Computed values

Within HSE, a silicon–silicon defect pair (Si_Hf–Si_Hf) in ferroelectric orthorhombic hafnium oxide (charge -1, spin 1/2, about C1 symmetry, nucleus: O with 1 Si at 1.67 Å and 2 Hf at 2.05 to 2.24 Å, 1.67 Å from the atom with the most spin) (remark: this charge is never the stable one; the electron may be partly the host's own) is found to have an isotropic ¹⁷O hyperfine coupling a of -45.0 MHz, an axial ¹⁷O hyperfine coupling b (A∥ = a + 2b) of -7.39 MHz, a net spin on the atom (in its Voronoi cell) of 0.045 electrons, a net s spin on the atom (in its PAW sphere) of 0.005 electrons and a net p spin on the atom (in its PAW sphere) of 0.031 electrons. B on Si's site with added H near the interface of pseudomorphic Si0.75Ge0.25 on Si(001) (3.4 angstroms inside the silicon from interface 1) was studied in HSE (remark: one site in one model), where its net spin moment (charge state 0) equals 0.00 μB. Within HSE06 ΔSCF, a Zr atom (bonded to 5 O at 2.09 to 2.22 Å and 1 Al at 3.03 Å; 2.0 Å from the defect's centre; 0.9 Å into the amorphous ZrO2 from the interface) at an O vacancy (charge -1; spin moment 1 μB; 0.1 Å into the amorphous Al2O3 from the interface) in a stack of a-ZrO2-coated a-Al2O3 (remark: atoms' shifts narrowly missed their lab check; one small model of the interface; the mean of any spin-split line) is found to have a core-level Zr 3d binding-energy shift (relative to the mean line inside the amorphous ZrO2 without the defect) of -1.93 eV. the surface reaction Al(CH3)3(ads) + Ti(CH3)Cl3(ads) → Al(CH3)3Cl(ads) + Ti(CH3)Cl2(ads) on Al-terminated Al3Ti(110) was studied in rev-vdW-DF2 (remark: this method puts whole depositions too far uphill), where its reaction energy (each species adsorbed separately) equals 0.66 eV. Within RPBE//rev-vdW-DF2, H2O* → OH* + H* on Ru/Si-terminated CsCl-type RuSi(110) with 13.4 O/nm² preadsorbed (0.97 nm² surface supercell) (remark: the layer has a lower arrangement that the search missed; the surface itself rearranges; the layer rearranges into a higher form than its reference, and a lower one may exist; may include a further rebuilding of the surface) is found to have an energy of the transition state less that on the clean surface, both relative to the gas of -0.05 eV. Within harmonic transition-state theory on r2SCAN+rVV10//rev-vdW-DF2, the surface reaction SiH4_ad → SiH3_ad + H_ad on Si-terminated TaSi2(10-12) in the presence of 7.9 coadsorbed Br per nm² (1.53 nm² surface supercell) (remark: the same calculation in rev-vdW-DF2 missed its lab check on clean surfaces' barriers; the surface itself rearranges; an adsorbed state may be short-lived; the layer has a lower arrangement that the search missed; the layer rearranges into a higher form than its reference, and a lower one may exist; may include a further rebuilding of the surface; getting through the layer probably has a higher barrier) is found to have a log10 of the backward rate constant in s⁻¹ (300 °C, per site at unit coverages) of 7.2. A pair of substitutional titanium (replacing cobalt) and interstitial carbon atoms in cobalt (Co) in Fm-3m, no. 225 (cell with 108 lattice sites, defect–defect distance 2.05 Å, 4 bridging host atoms, C 5-fold coordinated to Co) was studied in r²SCAN, where its magnetic moment of Ti equals 0.41 μB and its magnetic moment of C equals 0.09 μB. Ga on Si's site next to Zr on Si's site in alpha-quartz SiO2 in P3221 (net spin 2 μB at charge +1 and 1 μB at charge 0, in a metastable form at charge +1) was studied in HISS (remark: the same atoms are lower as another defect; this method missed its lab check), where its transition level above valence band (+1/0) equals 0.70 eV and its transition level below conduction band (+1/0) equals 8.27 eV. A hafnium–vacancy defect pair (Hf_Al–V_Al) in alpha-alumina (charge -1, spin 1/2, about C1 symmetry, nucleus: O with 4 Al at 1.86 to 2.02 Å, 2.5 Å from the atom with the most spin) was studied in HSE, where its isotropic ¹⁷O hyperfine coupling a equals -15.9 MHz, its axial ¹⁷O hyperfine coupling b (A∥ = a + 2b) equals -18.0 MHz, its net spin on the atom (in its Voronoi cell) equals 0.101 electrons, its net s spin on the atom (in its PAW sphere) equals 0.003 electrons and its net p spin on the atom (in its PAW sphere) equals 0.090 electrons. the elementary step Rh(CH2CHCH2)(CO)2* → Rh(CH2CHCH)(CO)2* + H* on the I-precovered (7.6 per nm²) Si-terminated RhSi(011) surface of MnP type, axes b < a < c (1.58 nm² surface supercell) was studied in optB88-vdW//rev-vdW-DF2 (remark: the same calculation in rev-vdW-DF2 missed its lab check on clean surfaces' barriers; the layer rearranges into a higher form than its reference, and a lower one may exist; only an estimate, as no saddle converged; it binds differently on the clean surface), where its energy of the transition state less that on the clean surface, both relative to the gas equals 3.71 eV. gaseous SnCl3(NH2) (name: amidotrichlorotin) was studied in G0W0@ωB97X-D3(BJ)//ωB97X-D3(BJ) (remark: not checked against measurements), where its binding energy of occupied level 8 (counted from the highest, with levels of like energy grouped) equals 17.5 eV, its binding energy of occupied level 9 (counted from the highest, with levels of like energy grouped) equals 25.1 eV, its binding energy of occupied level 10 (counted from the highest, with levels of like energy grouped) equals 25.9 eV and its binding energy of occupied level 11 (counted from the highest, with levels of like energy grouped) equals 27.3 eV. Within optB88-vdW on rev-vdW-DF2 geometries, an ordered monolayer of the carboxylic acid C19H38O2 (R-COOH → RCOO* + ½ H2, R = octadecyl) on bare Nb(110) surface (packing density 3.72 molecules/nm², 2 per supercell) (remark: not checked against measurements; a carboxylate has bent over, and binds through its carbon too) is found to have a reaction energy per molecule (from the uncoated surface and the gas, negative if favourable) of -5.39 eV. Within transition-state theory on r2SCAN+rVV10 with PBEsol's prefactor, an isolated Ag adatom at the A step of stepped Hf(0001) (square microfacet) (remark: this method missed its lab check on barriers; the slab's magnetism may be an artefact) is found to have a rate per path of descending the step by a hop (25 °C) of 430 s⁻¹, a rate per path of descending the step by a hop (100 °C) of 35000 s⁻¹, a rate per path of descending the step by a hop (250 °C) of 5.4e+06 s⁻¹ and a rate per path of descending the step by a hop (400 °C) of 8.7e+07 s⁻¹. Within HSE, Bi on Si's site in β-Si3N4 in P63/m (charge 0, spin 1/2, about Cs symmetry, nucleus: N with 2 Si at 1.70 Å and 1 Bi at 2.09 Å, 3.32 Å from the atom with the most spin) (remark: this charge is never the stable one) is found to have a principal ¹⁴N hyperfine value (smallest in size) of 30.7 MHz, a principal ¹⁴N hyperfine value (middle in size) of 30.9 MHz, a principal ¹⁴N hyperfine value (largest in size) of 45.3 MHz and a core-polarization part of the isotropic ¹⁴N hyperfine coupling of -4.01 MHz. A scandium–nitrogen defect pair (Sc_Ga–N_i) in hexagonal gallium nitride (M_tot = 1 μ_B at q = +2, M_tot = 2 μ_B at q = +1) was studied in r²SCAN (remark: the carrier changes its orbital on the way; one charge would lose its carrier to a band; such barriers missed their lab check, and real ones can be far lower), where its classical capture barrier from the configuration-coordinate curves (hole capture at charge +1) equals 0.33 eV. V_O near the HfSiO4/Si(001) interface (0.8 Å into the amorphous HfSiO4 from interface 1, the upper (001) face of Si against HfSiO4, at a site bonded to 2 Si, Fermi level at the VBM of Si, against O2 molecules) was studied in HSE (remark: one site in one model; a nearby site is lower; a lower state of another sort isn't counted; a lower structure may be missing; not checked against measurements), where its formation energy (charge +2) equals 5.77 eV.